Simulation summary

- step with initial state cyclo[C(CH(CH₃)₂)CH₂CH₂CH(CH₃)CH₂CH₂]* and final state cyclo[C(CH(CH₃)₂)CH₂CH₂CH(CH₃)CH₂CH]* + H* on Ru (0001): RPBE//rev-vdW-DF2 activation barrier relative to the adsorbed reactant 0.44 eV
- the reaction MoF6* → MoF5* + F* on Mo(110) precovered with 10.7 NH per nm², 1.12 nm² cell: RPBE//rev-vdW-DF2 (remark: DFT didn't follow the whole path) activation barrier relative to the adsorbed reactant 1.75 eV
- the reaction Rh(cod)* → Rh* + cod* on Rh(211), cod: 1,5-cyclooctadiene: RPBE//rev-vdW-DF2 (remark: DFT didn't follow the whole path) activation barrier relative to the adsorbed reactant 1.62 eV